At the r²SCAN+U level, MnFeSiO4 (Pnma) (at 600 K) shows a 50% quantile of the κL-weighted phonon frequency distribution of 76 cm^-1 and a 90% quantile of the κL-weighted phonon frequency distribution of 320 cm^-1.

At the r2SCAN meta-GGA level, HfFeIrGa intermetallic (F-43m, cubic) (T = 600 K) shows a 50% quantile of the κL-weighted phonon frequency distribution of 78 cm^-1 and a 90% quantile of the κL-weighted phonon frequency distribution of 167 cm^-1.

At the r2SCAN meta-GGA level, half-Heusler titanium nickel stannide (T = 300 K) shows a 50% quantile of the κL-weighted phonon frequency distribution of 74 cm^-1 and a 90% quantile of the κL-weighted phonon frequency distribution of 126 cm^-1.

At the r²SCAN+rVV10 level, Ag₂Ga₂Te₃S (C2, monoclinic) (T = 300 K) shows a 50% quantile of the κL-weighted phonon frequency distribution of 26 cm^-1 and a 90% quantile of the κL-weighted phonon frequency distribution of 83 cm^-1.

At the r2SCAN meta-GGA level, zinc diselenite (Pbcn, orthorhombic) (T = 600 K) shows a 50% quantile of the κL-weighted phonon frequency distribution of 47 cm^-1 and a 90% quantile of the κL-weighted phonon frequency distribution of 217 cm^-1.

At the r2SCAN meta-GGA level, Mo6Co7 (R-3m) (at 300 K) shows a 50% quantile of the κL-weighted phonon frequency distribution of 87 cm^-1 and a 90% quantile of the κL-weighted phonon frequency distribution of 203 cm^-1.

At the r2SCAN meta-GGA level, Sc3InS6 (R3) (at 300 K) shows a 50% quantile of the κL-weighted phonon frequency distribution of 45 cm^-1 and a 90% quantile of the κL-weighted phonon frequency distribution of 153 cm^-1.

At the r2SCAN meta-GGA level, CdAsP (I2₁2₁2₁, orthorhombic) (T = 300 K) shows a 50% quantile of the κL-weighted phonon frequency distribution of 30 cm^-1 and a 90% quantile of the κL-weighted phonon frequency distribution of 95 cm^-1.

At the r²SCAN+rVV10 level, BaCa₂Sb₂ (barium calcium antimonide) (P-3m1, trigonal) (T = 600 K) shows a 50% quantile of the κL-weighted phonon frequency distribution of 45 cm^-1 and a 90% quantile of the κL-weighted phonon frequency distribution of 73 cm^-1.

According to r²SCAN+rVV10, Ba₆PdSe₅ (barium palladium selenide) (C2/m, monoclinic) (T = 300 K) has a 50% quantile of the κL-weighted phonon frequency distribution of 44 cm^-1 and a 90% quantile of the κL-weighted phonon frequency distribution of 90 cm^-1.

According to r2SCAN meta-GGA, HfPN₃ (C2/c, monoclinic) (T = 600 K) has a 50% quantile of the κL-weighted phonon frequency distribution of 72 cm^-1 and a 90% quantile of the κL-weighted phonon frequency distribution of 486 cm^-1.

At the r2SCAN meta-GGA level, In₃AlN₄ (indium aluminum nitride) (Cm, monoclinic) (T = 600 K) shows a 50% quantile of the κL-weighted phonon frequency distribution of 74 cm^-1 and a 90% quantile of the κL-weighted phonon frequency distribution of 145 cm^-1.

According to r²SCAN+rVV10, MnPS₄ (C2/m, monoclinic) (T = 300 K) has a 50% quantile of the κL-weighted phonon frequency distribution of 92 cm^-1 and a 90% quantile of the κL-weighted phonon frequency distribution of 207 cm^-1.

At the r2SCAN meta-GGA level, scheelite-type hafnium germanate (T = 300 K) shows a 50% quantile of the κL-weighted phonon frequency distribution of 73 cm^-1 and a 90% quantile of the κL-weighted phonon frequency distribution of 270 cm^-1.

According to r2SCAN meta-GGA, stannite Cu₂BeSnS₄ (T = 300 K) has a 50% quantile of the κL-weighted phonon frequency distribution of 40 cm^-1 and a 90% quantile of the κL-weighted phonon frequency distribution of 74 cm^-1.

At the r2SCAN meta-GGA level, NaInO2 (R-3m) (at 600 K) shows a 50% quantile of the κL-weighted phonon frequency distribution of 98 cm^-1 and a 90% quantile of the κL-weighted phonon frequency distribution of 200 cm^-1.